Computed values

According to GW (G0W0 from HSE06), MgZnSe2 in P-4m2 (+0.75% shear strain between [100] and [001]) has a calculated smallest valence-to-conduction band gap at the same k-point of 3.573 eV.
According to PET-OMAD-S (machine-learned potential), HfSi2C3 in Pmm2 has a V/N of 12 Å3/atom.
According to r²SCAN+rVV10, YZrCo3Al in R3m has a V/N of 15 Å3/atom.
At the HISS level, ordered ZnS0.5Se0.25Te0.25 in Pm shows a calculated VBM–CBM gap of 2.4 eV.
According to DFT-PBEsol, CaLaS2 in P4/mmm has a single-crystal elastic constant C13 of 22.64 GPa, a single-crystal elastic constant C33 of 181.4 GPa, a single-crystal elastic constant C44 of 28.87 GPa, a polycrystalline Poisson's ratio ν (Hill average) of 0.262, a polycrystalline longitudinal sound velocity of 5.594 km/s and a transverse acoustic velocity v_T in polycrystalline form of 3.177 km/s.
At the SevenNet-0 (machine-learned potential) level, ordered Pb2CdSe1.5S1.5 in C2 shows a frequency of the highest optical mode at Γ in the computed cell of 202.7 1/cm.
At the DFT-PBEsol level, AgCuIn2 in I4/mmm shows a V/N of 18 Å3/atom.
At the HISS level, Ge3Si2C3 in Fmm2 shows a calculated smallest valence-to-conduction band gap at the same k-point of 1.419 eV.
At the DFT-r2SCAN level, ordered In0.25Ga0.25Al0.5N in Pmm2 shows a calculated VBM–CBM gap of 2.2 eV.
At the DFT-PBEsol level, Li2O in Fm-3m (+0.8% uniaxial strain along [110]) shows a wavenumber of the lowest-lying optical phonon at the Brillouin zone centre (negative if imaginary) of 433.7 1/cm, an isotropic average of the lattice thermal conductivity tensor at 300 K of 18.90 W/m·K and an orientation-averaged phonon thermal conductivity at 300 K for isotopically pure material of 19.45 W/m·K.
According to DFT-r2SCAN, PbSn2Te2Se in C2 has a lattice parameter along the a axis of 7.693 angstrom, a b-axis length of 13.76 angstrom, a lattice parameter c of 7.729 angstrom and a conventional-cell β of 109.8 °.
At the DFT-r2SCAN level, ordered CdSn0.5Si0.5Bi2 in I-4 shows an E_form of 0.1 eV/atom.
At the EAM (force field) level, WPdPt in Cmcm (under biaxial strain of +2.4% in the (100) plane) (remark: without LO-TO splitting) shows a highest optical phonon frequency at Γ of 152 1/cm.
According to GLLB-SC, Mg3SeTe2 in I-4m2 has a calculated VBM–CBM gap of 4.2 eV.
At the DFT-PBEsol level, Sc2ZrS4 in Cmmm shows a wavenumber of the lowest-lying optical phonon at the Brillouin zone centre (negative if imaginary) of 117.8 1/cm, an e-ph coupling constant of 0.511 and an average distance an electron travels between collisions at 300 K of 4.231 nm.
According to CHGNet 0.3.0+D3(BJ) (machine-learned potential), SrV2O6 in C2/m has a K_0 of 61 GPa.
According to MACE-MPA-0 (machine-learned potential), MnNi5 in Cmmm (+3.38% shear strain between [100] and [010]) has a strain energy of 4.891 meV atom⁻¹ and a shear stress σ_s of 4.123 GPa.
According to DFT-r2SCAN, Ag2HgGeSe4 in I-4 has a V/N of 27 Å3/atom.
At the DFT-HSE06 level, ordered Sn0.75Ge0.25O2 in P-4m2 (at 10 GPa) shows a calculated VBM–CBM gap of 3.3 eV.
At the Hartree-Fock level, CsNaLiTaS4 in I-4 shows a V/N of 31 Å3/atom.
At the DFT-r2SCAN level, SrPtO3 in Imma shows a calculated smallest valence-to-conduction band gap at the same k-point of 0.418 eV.
According to DFT-PBEsol, Mg2ZrN2 in P-3m1 has a wavenumber of the lowest-lying optical phonon at the Brillouin zone centre (negative if imaginary) of 171.6 1/cm.
According to MS-PBEl, ordered HgS0.25Se0.75 in P3m1 (remark: doubtful: it includes the strain energy of another functional's geometry) has an E_form of -0.2 eV/atom.
At the DFT-r2SCAN level, Ag3SeF in R3 (constrained to the Ag3SF lattice) shows a calculated smallest valence-to-conduction band gap at the same k-point of 1.112 eV.